* Sc_Cu in Cu(111) (site depth 2.1 Å): r2SCAN+rVV10 on rescaled rev-vdW-DF2 geometries (remark: the same calculation in rev-vdW-DF2 missed its lab check on pure metals) ΔE_sub (Sc from Sc(s), Cu to Cu(s)) -0.13 eV, segregation energy relative to the equivalent site 4.1 Å below the surface (negative if this site is favored) -0.13 eV
* substitutional Sc at the Al site 4.4 Å below the Al/Ir-terminated IrAl(110) surface: r2SCAN+rVV10 on rescaled rev-vdW-DF2 geometries (remark: the same calculation in rev-vdW-DF2 missed its lab check on pure metals) ΔE_sub (Sc from Sc(s), Al to Al(s)) 0.06 eV
* Zn atom occupying an Ta site in amorphous Ta40W35Si25, mean over sites: RPBE on r2SCAN geometries (remark: not checked against measurements; a learned potential made the glass; only 2 sites gave a value) energy of substitution with Zn and Ta chemical potentials taken from the bulk elements 1.03 eV
* Sc_Si in NiSi(010) (Ni/Si-terminated, site depth 3.3 Å), axes b < a < c: BEEF-vdW on rescaled rev-vdW-DF2 geometries (remark: the same calculation in rev-vdW-DF2 missed its lab check on pure metals) ΔE_sub (Sc from Sc(s), Si to Si(s)) -0.06 eV, segregation energy relative to the equivalent site 5.0 Å below the surface (negative if this site is favored) -0.34 eV
* Mo in place of one Ti atom 1.0 Å below the Si-terminated C49-TiSi2(021) surface, axes a < c < b: RPBE on rescaled rev-vdW-DF2 geometries (remark: the same calculation in rev-vdW-DF2 missed its lab check on pure metals; the real surface would probably be partly covered by its own adatoms) ΔE_sub (Mo from Mo(s), Ti to Ti(s)) 0.59 eV, segregation energy relative to the equivalent site 4.5 Å below the surface (negative if this site is favored) -0.35 eV
* Ge atom occupying an Ni site in amorphous Ni50Zr50, mean over sites: DFT (r2SCAN) (remark: not checked against measurements; a learned potential made the glass; only 2 sites gave a value) energy of substitution with Ge and Ni chemical potentials taken from the bulk elements -0.63 eV
* Ta_Ru in Ru(10-11) (site depth 4.4 Å): r2SCAN+rVV10 on rescaled rev-vdW-DF2 geometries (remark: the same calculation in rev-vdW-DF2 missed its lab check on pure metals) ΔE_sub (Ta from Ta(s), Ru to Ru(s)) -0.79 eV
* Nb in place of one Al atom 4.2 Å below the Al/Ni-terminated NiAl(110) surface: rev-vdW-DF2 (remark: this method missed its lab check on pure metals) ΔE_sub (Nb from Nb(s), Al to Al(s)) 1.50 eV
* Re atom occupying an W site in amorphous Ru46W28N26, mean over sites: DFT (r2SCAN) (remark: not checked against measurements; a learned potential made the glass; only 2 sites gave a value) energy of substitution with Re and W chemical potentials taken from the bulk elements 0.67 eV
* Hf atom occupying an Nb site in amorphous NbN, mean over sites: RPBE on r2SCAN geometries (remark: not checked against measurements; a learned potential made the glass) energy of substitution with Hf and Nb chemical potentials taken from the bulk elements -0.96 eV
* H substituting for one Si atom in the top layer of the Co/Si-terminated CoSi2(110) surface, H sits at the side of the vacancy, whose formation is included: r2SCAN+rVV10 on rescaled rev-vdW-DF2 geometries (remark: the same calculation in rev-vdW-DF2 missed its lab check on pure metals; metastable, as the impurity lies lower away from the site) substitution energy of H for Si, H from gaseous ½ H2, Si returned to solid Si 1.26 eV, segregation energy relative to the equivalent site 3.8 Å below the surface (negative if this site is favored) -0.94 eV
* Ru_Mo defect at a depth of 2.3 Å in Mo/Si-terminated tetragonal MoSi2(110): BEEF-vdW on rescaled rev-vdW-DF2 geometries (remark: the same calculation in rev-vdW-DF2 missed its lab check on pure metals) ΔE_sub (Ru from Ru(s), Mo to Mo(s)) 0.15 eV, segregation energy relative to the equivalent site 4.6 Å below the surface (negative if this site is favored) -0.22 eV
* Pt on W's site in amorphous W2C, mean over sites: DFT (r2SCAN) (remark: not checked against measurements; a learned potential made the glass) energy of substitution with Pt and W chemical potentials taken from the bulk elements 0.34 eV
* Sn in place of one Si atom 3.4 Å below the Si/Ti-terminated TiSi(210) surface, axes b < c < a: r2SCAN+rVV10 on rescaled rev-vdW-DF2 geometries (remark: the same calculation in rev-vdW-DF2 missed its lab check on pure metals) substitution energy E_sub (Sn from solid α-Sn, Si to solid Si) 2.11 eV, segregation energy relative to the equivalent site 5.0 Å below the surface (negative if this site is favored) 0.12 eV
* Cu substituting for one N atom 0.8 Å below the N-terminated (10-11) surface of TaN in the ε phase, Cu relaxes off the site: RPBE on rescaled rev-vdW-DF2 geometries (remark: the same calculation in rev-vdW-DF2 missed its lab check on pure metals) energy to substitute Cu for N, with Cu from Cu(s) and N released as gaseous NH3 minus 3/2 H2 1.43 eV, segregation energy relative to the equivalent site 4.8 Å below the surface (negative if this site is favored) -4.59 eV
* Al-terminated θ-CuAl2(001) surface with one Al atom at 4.7 Å depth replaced by Ir: BEEF-vdW on rescaled rev-vdW-DF2 geometries (remark: the same calculation in rev-vdW-DF2 missed its lab check on pure metals) ΔE_sub (Ir from Ir(s), Al to Al(s)) -0.64 eV